Computed values

r2SCAN+U gives LaBi₇Fe₆(BO₃)₁₄ in No. 148 (remark: with spin-orbit coupling) an energy relative to competing phases of 32 meV atom⁻¹.
r2SCAN predicts that Ca₈As₂S₅ in No. 139 has a magnetic moment of 0.00 μB/atom.
r2SCAN+rVV10 predicts that BaY₂F₈ in No. 12 has a G-modulus of 39 GPa and an elastic modulus of 104 GPa.
r2SCAN+rVV10 predicts that TaS in P21/m has a theoretical band gap of 0.00 eV.
r2SCAN+rVV10 predicts that PaFe in No. 63 (nonmagnetic calculation) has a formation energy per atom of -0.01 eV per atom.
DD-RSH-CAM with spin-orbit coupling predicts that defect chalcopyrite HgGa2S4 in I-4 has a theoretical difference between the lowest direct and fundamental band gaps (E_dir − E_g) in DD-RSH-CAM of 0.00 eV.
PBEsol gives a (131)-oriented Hf₃Ti₃C₂N₃ surface in No. 8 a surface formation energy of 1.90 J/m².
r2SCAN gives MgBeSiB₅ in No. 64 a theoretical density of 2.47 g/cm3 and a cohesive energy per atom of 5.23 eV per atom.